- Zn2SnF6 (P-31m): DFT-r2SCAN zinc 3d occupation number per atom 10, VBM-referenced center of mass of the occupied Zn 3d partial DOS -4.53 eV, tin 5s occupation number per atom 1.9, VBM-referenced center of mass of the occupied Sn 5s partial DOS -3.26 eV, tin 5p occupation number per atom 0.6, VBM-referenced center of mass of the occupied Sn 5p partial DOS -4.80 eV